Simulation summary

Crystal; Space group; Theory; Result
cesium hexafluorogermanate; Fm-3m, #225; HSE06; calculated band-gap energy 8.8 eV
BiMgIn2O6; R3, #146; r2SCAN; energy separation to the next valence band of the same spin 1.41 eV